Simulation summary

IInTe in #14 was studied in r2SCAN+D3(BJ), where its reciprocal of the direction-averaged inverse hole effective mass equals 0.585 m0.
Within r2SCAN+rVV10, HfPtS4 in #10 (remark: doubtful: the cell's symmetry or starting geometry may have kept it from a lower structure) is found to have a reciprocal of the direction-averaged inverse hole effective mass of 0.657 m0.
ordered Sn0.5Si0.5O2 in #5 was studied in rSCAN, where its reciprocal of the direction-averaged inverse hole effective mass equals 1.943 m0.
Within DFT-PBEsol, BiCu2S4Sb in #31 is found to have a reciprocal of the direction-averaged inverse hole effective mass of 2.769 m0 and a formation energy referenced to the Pnma phases of CuBiS2 and CuSbS2 of 0.936 meV per atom.
Within DFT (LDA), O6Si2Sn in #5 is found to have a reciprocal of the direction-averaged inverse hole effective mass of 2.916 m0.
Within DFT-PBEsol, AlInO3 in #161 (remark: doubtful) is found to have a reciprocal of the direction-averaged inverse hole effective mass of 2.757 m0.
An isolated sheet of SSeSn in #8 (1 monolayer) was studied in PBE+D3(BJ), where its reciprocal of the direction-averaged inverse hole effective mass equals 0.429 m0.
Within optB88-vdW, ordered In0.5Ga0.5AlO3 in #1 (remark: doubtful) is found to have a reciprocal of the direction-averaged inverse hole effective mass of 4.767 m0.
An isolated sheet of ordered InSe0.5S0.5 in #160 (1 monolayer) was studied in DFT (LDA) (remark: doubtful), where its reciprocal of the direction-averaged inverse hole effective mass equals 3.672 m0.
CLiNO in #8 was studied in DFT-PBEsol (remark: doubtful), where its reciprocal of the direction-averaged inverse hole effective mass equals 2.180 m0.
CsMoO8ScW in #156 was studied in RPBE (remark: doubtful), where its reciprocal of the direction-averaged inverse hole effective mass equals 3.323 m0.
BGaN4Zn3 in #9 was studied in DFT (LDA), where its reciprocal of the direction-averaged inverse hole effective mass equals 0.963 m0.